Computed values

compound & symmetry & theory & result \\
\hline
tetragonal B1 Rh1 Ru2 Zr1 & P4/mmm & r2SCAN & plasma frequency 4.15 eV; rms Fermi velocity 5.21 ×10⁵ m/s; resistivity times mean free path 15.5 ×10⁻¹⁶ Ω m²; lowest plasma frequency 3.54 eV; highest plasma frequency 4.42 eV; resistivity times mean free path along best axis 13.9 ×10⁻¹⁶ Ω m² \\
tetragonal Co2 Ga4 Rh1 & I4/mmm & r2SCAN & states at the Fermi level 0.37 per eV per atom \\
tetragonal La1 Ni12 & I4/mmm & r2SCAN & states at the Fermi level per eV per atom of its element (La 5d) 0.26; states at the Fermi level per eV per atom of its element (La 4f) 0.045; states at the Fermi level per eV per atom of its element (Ni 3d) 1.09 \\
AcTcPO & P4/nmm & r2SCAN & net magnetic moment 0.08 μB per atom \\
rhombohedral C2 N2 O2 Sr1 & R3c & r2SCAN & electron density of states mass 7.3 m_e; effective density of conduction states at 300 K 5e+20 per cm³; distance to the next conduction band 0.00 eV; hole mass 4.3 m_e; hole density of states mass 14 m_e; effective density of valence states at 300 K 1.3e+21 per cm³ \\
monoclinic Ag2 Ba3 Pt1 & P2/m & r2SCAN & plasma frequency 2.78 eV; rms Fermi velocity 4.07 ×10⁵ m/s; resistivity times mean free path 27.9 ×10⁻¹⁶ Ω m²; lowest plasma frequency 2.25 eV; highest plasma frequency 3.03 eV; resistivity times mean free path along best axis 23.4 ×10⁻¹⁶ Ω m² \\
hexagonal Al1 Rh1 Ti1 & P63/mmc & r2SCAN & volume 14.7 Å³ per atom \\
orthorhombic Al1 Ho2 & Pnma & r2SCAN & wavelength (dip in reflectance) 430 nm; reflectance (dip in reflectance) 47 % \\
monoclinic Mo1 Ti2 & C2/m & r2SCAN & plasma frequency 4.41 eV; rms Fermi velocity 3.16 ×10⁵ m/s; resistivity times mean free path 8.52 ×10⁻¹⁶ Ω m²; lowest plasma frequency 3.49 eV; highest plasma frequency 4.86 eV; resistivity times mean free path along best axis 6.94 ×10⁻¹⁶ Ω m² \\
trigonal Ag1 Br8 Mn2 Tl1 & P-3 & r2SCAN+U+rVV10 & sizes of spin moments (with spin-orbit coupling, Ag) 0.36 μB; sizes of spin moments (with spin-orbit coupling, Mn) 4.26 μB; net spin moment (with spin-orbit coupling) 8.03 μB per formula unit \\
tetragonal Ru1 Zn1 Zr2 & P4/mmm & r2SCAN & formation energy -0.49 eV per atom \\
ScIrCl6 & C2 & r2SCAN+rVV10 & formation energy -1.62 eV per atom \\